Relaxed structures from a DFT study of the reaction O-AlMe2* + H2O → O-AlMe(OH)* + CH4 (co-reactant's ligand exchange; following O-H* + AlMe3 → O-AlMe2* + CH4; the grafted Al is bonded to one O and one OH of the surface) on hydroxylated hexagonal La2O3(0001), with 10.0 OH per nm²

They can include metastable forms and reference structures, such as a clean host or a free molecule. Learned potentials proposed many of the starting structures, and made any amorphous part.

A slab (AlCH15La36O61), relaxed in r2SCAN+rVV10 with the first 45 atoms held:
114
Lattice="11.7859 0 0 -5.893 10.2069 0 0 0 27.5" pbc="T T F"
O 1.963 1.134 6
O 5.891 1.134 6
O 9.82 1.134 6
O -0.001 4.536 6
O 3.927 4.536 6
O 7.856 4.536 6
O -1.966 7.938 6
O 1.963 7.938 6
O 5.891 7.938 6
La -0.001 2.267 6.603
La 3.928 2.267 6.603
La 7.856 2.267 6.603
La -1.965 5.67 6.603
La 1.963 5.67 6.603
La 5.892 5.67 6.603
La -3.93 9.072 6.603
La -0.001 9.072 6.603
La 3.928 9.072 6.603
O 3.926 0 8.106
O 7.855 0 8.106
O 11.784 0 8.106
O 1.962 3.402 8.106
O 5.891 3.402 8.106
O 9.82 3.402 8.106
O -0.002 6.805 8.106
O 3.926 6.805 8.106
O 7.855 6.805 8.106
La 1.96 1.131 9.585
La 5.888 1.131 9.585
La 9.817 1.131 9.585
La -0.005 4.533 9.585
La 3.924 4.533 9.585
La 7.853 4.533 9.585
La -1.969 7.936 9.585
La 1.96 7.936 9.585
La 5.888 7.936 9.585
O -0.004 2.265 10.241
O 3.924 2.265 10.241
O 7.853 2.265 10.241
O -1.968 5.668 10.241
O 1.96 5.668 10.241
O 5.889 5.668 10.241
O -3.933 9.07 10.241
O -0.004 9.07 10.241
O 3.924 9.07 10.241
O 5.898 1.07 12.008
O 9.874 1.123 11.995
O 4.009 4.57 12.041
O 5.908 7.931 12
O 1.881 1.225 12.079
O -1.963 7.935 12.075
O 7.838 4.561 12.163
O 1.867 7.852 12.16
O -0.018 4.542 12.294
La -0.032 9.097 12.649
La 3.945 2.248 12.729
La 7.896 2.184 12.694
La 5.888 5.746 12.726
La 3.917 9.055 12.696
La -3.959 9.154 12.713
La -0.071 2.226 12.84
La 2.07 5.591 12.787
La -2.036 5.692 12.765
O 5.592 9.905 14.226
O 6.048 2.762 14.26
O 3.966 7.088 14.307
O -3.937 7.37 14.295
O 8.127 0.047 14.395
O 3.656 0.371 14.375
O 9.377 2.968 14.381
O 2.847 3.375 14.514
H 5.856 3.644 14.677
O -0.195 8.646 14.964
O 1.586 5.82 15.112
O 5.945 5.197 15.185
O -1.82 5.676 15.153
O 0.196 2.307 15.378
La 5.904 7.868 15.567
La 1.926 8.048 15.701
La 5.865 0.768 15.788
La 9.959 1.093 15.77
La 8.073 4.376 15.851
La 2.304 1.504 15.974
La 3.734 4.895 16.02
La -2.167 7.903 15.965
La -0.035 4.582 16.197
O -4.404 9.448 16.706
O 7.712 2.05 16.764
O 4.538 2.647 16.811
O 4.004 8.992 16.884
O 7.954 6.394 17.342
O -1.799 10.013 17.327
O -1.855 3.457 17.426
O 1.921 3.638 17.449
O -0.262 6.825 17.36
O 0.978 9.494 17.517
H -4.056 9.369 17.601
H 7.894 2.096 17.707
O 5.239 6.648 17.748
H 4.479 2.467 17.756
O 2.704 6.694 17.792
H 6.198 6.523 17.895
H -0.013 7.601 17.881
H -1.14 9.882 18.022
H 1.805 6.628 18.136
H 1.694 9.829 18.063
H -3.394 6.347 18.199
Al 4.017 7.857 18.241
H -1.908 3.422 18.384
H 2.114 3.742 18.384
C 4.004 8.557 20.066
H 3.101 9.139 20.281
H 4.853 9.22 20.259
H 4.049 7.76 20.815
